Calculated properties

Task: estimate the PBEsol ΔSCF on r2SCAN+rVV10 geometries result for an N atom (in C10H26MoN3O; bonded to C and Mo) of the adsorbed product of the step O-Mo(NtBu)2(NMe2)* + H2O → O-Mo(NtBu)(NHtBu)(NMe2)(OH)* (earlier: Mo(NtBu)2(NMe2)2 binds at O-H and loses NMe2 as HNMe2) on (101) face of alpha-cristobalite SiO2 carrying 4.9 hydroxyls per square nanometre as single silanols (adsorbate coverage of 0.61 per nm²) (remark: its lab check passed, but had no case like this; the product may have lower forms).
Answer: BE(N 1s) relative to E_vac of the surface prior to adsorption (single-line experimental calibration) 403.87 eV